HgNiMn₂O₆ (space group R3̄, No. 148); DFT-PBE; density 7.13 g/cm³; energy above competing phases 37 meV/atom; cohesive energy 4.35 eV/atom
LaCrO₄ (space group I4₁/amd, No. 141); r²SCAN+U; density 4.71 g/cm³; energy above competing phases -1 meV/atom
K2PdTe2 (space group Immm); DFT-PBEsol; density 4.60 g/cm³
Ra₂LuTaO₆ (space group Fm3̄m, No. 225); DFT-r2SCAN; density 9.88 g/cm³; energy above competing phases -96 meV/atom; cohesive energy 6.64 eV/atom